pristine Cu(111), reaction MoCl5 → MoCl4* + Cl* at a full inhibitor layer of acetic acid (bound by AcOH → C2H3O2* + ½ H2; 6.7 per nm²), less one molecule per cell,, 10 Pa gas pressure, 1.48 nm² cell by transition-state theory on r2SCAN+rVV10 (remark: not checked against measurements; from a constrained structure, not a true saddle; the inhibitors move aside, over an unknown barrier; the top may be a constrained point on the way into the layer; with estimated vibrations) => base-10 logarithm of the reverse rate coefficient in s⁻¹ at 400 °C 2.7
pristine W(110), reaction MoOCl4 → MoOCl3* + Cl* at a full inhibitor layer of butylphosphonic acid (bound by BuPO3H2 → PC4H10O3* + ½ H2; 5.4 per nm²), less one molecule per cell,, 10 Pa gas pressure, 1.48 nm² cell by transition-state theory on r2SCAN+rVV10 (remark: not checked against measurements; a product has no bond to the surface, and might desorb; each molecule is taken to wait as the bound ion; the inhibitors move aside, over an unknown barrier; the reference layer relaxed to a lower form; with estimated vibrations) => base-10 logarithm of the reverse rate coefficient in s⁻¹ at 400 °C 5.2
bare Ru(0001), reaction RuO4 → RuO3* + O* at a full inhibitor layer of ethanethiol (bound by EtSH → C2H5S* + ½ H2; 6.3 per nm²), 1.57 nm² cell, gas at 10 Pa by transition-state theory on optB88-vdW//r2SCAN+rVV10 (remark: not checked against measurements; each molecule is taken to wait as the bound ion; from a constrained structure, not a true saddle; the inhibitors move aside, over an unknown barrier; the rate leaves out the wait in a deeper state, so may be far too fast; the top may be a constrained point on the way into the layer; with estimated vibrations) => base-10 logarithm of the reverse rate coefficient in s⁻¹ at 250 °C -6.8, log10 of the reaction probability per surface collision at 250 °C -1.3
amorphous Si₃N₄ with 4.3 NH₂ and 4.3 NH per 100 Å² of surface, reaction N-H* + Ru(tmm)(CO)3 → N-Ru(CO)3(tmm·H)* (Ru(tmm)(CO)3 = tricarbonyl(trimethylenemethane)ruthenium), 10 Pa gas pressure, 1.16 nm² cell by transition-state theory on rev-vdW-DF2//r2SCAN+rVV10 (remark: this method missed its lab check on sticking probabilities; its edge-sharing tetrahedra may be unusually reactive; one patch of a glass that a learned potential made; the reference surface relaxed to a lower form; the saddle may be that of another motion; the slab has a lower form; with estimated vibrations) => base-10 logarithm of the reverse rate coefficient in s⁻¹ at 250 °C 6.7
a-HfO₂ with an OH site density of 6.7 sites/nm², reaction O-H* + HfCp(NMe2)3 → O-Hf(C5H5)(NMe2)2* + HNMe2 (HfCp(NMe2)3 = (cyclopentadienyl)tris(dimethylamido)hafnium) at a full inhibitor layer of CF3COOH (bound by CF3COOH + OH* → C2O2F3* + H2O; 4.2 per nm²), 10 Pa gas pressure, 1.19 nm² cell by transition-state theory on rev-vdW-DF2//r2SCAN+rVV10 (remark: not checked against measurements; a surface atom is drawn up, over an unknown barrier; an unconfirmed saddle; one patch of a glass that a learned potential made; with estimated vibrations) => base-10 logarithm of the reverse rate coefficient in s⁻¹ at 250 °C 5.9
bare (100) face of TiN, reaction RuO4 → RuO3* + O* at a full inhibitor layer of butylamine (bound by BuNH2 → C4H10N* + ½ H2; 5.6 per nm²), 10 Pa gas pressure, 1.78 nm² cell by transition-state theory on optB88-vdW//r2SCAN+rVV10 (remark: not checked against measurements; an unconfirmed saddle; other bonds change too; the inhibitors move aside, over an unknown barrier; with estimated vibrations) => base-10 logarithm of the reverse rate coefficient in s⁻¹ at 250 °C 11.6, log10 of the reaction probability per surface collision at 250 °C 0.0
pristine Mo(110), reaction Mo(NMe2)4 → C8H23MoN4* + H* (by C-H scission; Mo(NMe2)4 = tetrakis(dimethylamido)molybdenum) at a full inhibitor layer of bis(dimethylamino)dimethylsilane (bound by SiMe2(NMe2)2 → SiC6H17N2* + ½ H2; 2.0 per nm²), 10 Pa gas pressure, 1.54 nm² cell by transition-state theory on r2SCAN+rVV10 (remark: not checked against measurements; a product has no bond to the surface, and might desorb; the inhibitors move aside, over an unknown barrier; with estimated vibrations) => base-10 logarithm of the reverse rate coefficient in s⁻¹ at 250 °C 1.9